Simulation summary

- (11-20) rhombohedral GaBP2 surface in R3m, No. 160, 5.2 Å thick: HSE06@PBE ionization energy 4.56 eV
- titanium disilicide (TiSi2), thin film exposing the (001) face, t ≈ 8 Å, outermost Ti atoms replaced with Nb: PBEsol electron work function 4.07 eV
- cubic cadmium fluoride: PBE unit-cell parameter a 5.482 angstrom, calculated density 6.066 g/cm3, average nearest-neighbor distance 2.374 angstrom, shortest interatomic distance 2.374 angstrom [lab value: a = 5.39 Å (cF12), density = 6.33 g/cm³ (298 K)]
- tetragonal CuBiOTe in P4/nmm, No. 129, neutral point defect Bi(Te), calculated in a cell of 32 atoms: TPSS (remark: doubtful: the average over energy may be far from the value at the Fermi level itself, and can even change the other way) DOS within ~0.4 eV of E_F 0.166 states/eV per atom